Computed values

Q: What does PBEsol give for intermetallic Ca2Mg3Au in R-3m?
A: The incompressibility is 41 GPa.

Task: estimate the PBEsol result for YAlPAs in Cc.
Answer: incompressibility 65 GPa

Task: estimate the r2SCAN result for the sodium lithium strontium oxide Na3LiSr2O4 in Cm.
Answer: incompressibility 66 GPa

Q: What does PET-OMat-S (machine-learned potential) give for intermetallic Mo2Ag2Cu in I4mm?
A: The incompressibility is 156 GPa.

Q: What does PBEsol give for Ba2AsTaO6 in Fm-3m?
A: The incompressibility is 152 GPa.

Q: What does PBEsol give for MgCdSeS in Cc?
A: The incompressibility is 54 GPa.

Task: estimate the PBEsol result for NbMo2 in Cmme.
Answer: incompressibility 244 GPa

Q: What does SevenNet-0 (machine-learned potential) give for Fe2NiTe3 in R-3c?
A: The incompressibility is 88 GPa.

Task: estimate the PBEsol result for ordered AlAs0.25P0.75 in Pmm2.
Answer: incompressibility 83 GPa

Task: estimate the r2SCAN result for gamma-MgAgSb.
Answer: incompressibility 66 GPa

Q: What does r2SCAN give for intermetallic Ti2TaAl5 in I4/mmm?
A: The incompressibility is 131 GPa.

Task: estimate the PBEsol result for InGaPAs in P2221.
Answer: incompressibility 68 GPa